Computed values

Formula & Symmetry & Functional & Result \\
\hline
Ca$_7$Ge & Cmcm & DFT (PBE) & magnetic moment 0.00 μ_B/atom \\
sodium thallide (NaTl) & P6$_3$/mmc & DFT (r2SCAN) & calculated band gap E$_g$ 0.00 eV \\
Cu$_2$Ti$_3$O$_7$ & C2/m & hybrid DFT (HSE06) & calculated smallest direct band-gap energy E$_g$,dir 2.82 eV; calculated density 3.72 g/cm³; energy above the convex hull of competing phases 66 meV atom⁻¹ \\
yttrium oxybromide (YOBr) & P4/nmm & G0W0 from r2SCAN & calculated direct–fundamental quasiparticle gap difference (G₀W₀, electron–hole interaction neglected) 0.00 eV \\
UBN & Cmcm & DFT (PBE) & maximum on-site magnetic moment 0.95 μB; saturation magnetization 0.00 T; absolute spin polarisation at the Fermi level 0.0 %; energetic preference for ferromagnetism over the lowest-lying alternative ordering -9 meV per magnetic atom \\
Rb$_2$PtAs$_2$ & P2$_1$/c & DFT (r2SCAN) & magnetic moment 0.00 μ_B/atom \\
Cs$_3$CoNbO$_5$ & P2$_1$/m & r2SCAN+U & maximum on-site magnetic moment 2.33 μB; saturation magnetization 0.00 T; energetic preference for ferromagnetism over the lowest-lying alternative ordering -138 meV per magnetic atom \\
Sr2NH & R-3m & r2SCANh & formation energy per atom -0.75 eV/atom \\